PdPt3In2Te6 in P-3m1 by r²SCAN+rVV10 => magnitude of the In quadrupole coupling constant 57.5 MHz, highest-frequency In NQR line 9.58 MHz, EFG V_zz (Te) 9.97 ×10²¹ V/m², (V_xx − V_yy)/V_zz at the Te site 0.52
Br8 Cd2 Cs3 K1 in P3̄m1 by r²SCAN+rVV10 => theoretical band gap 4.02 eV
Rh3 Sn1 Zn2 in P3̄m1 by r2SCAN meta-GGA => average interband ε₂ between 800 and 2500 nm 20
B4 Be2 Ta3 in C2/m by r2SCAN meta-GGA => closest B–B contact distance 1.77 Å, Be–B nearest-neighbor distance 1.87 Å, Ta–B nearest-neighbor distance 2.41 Å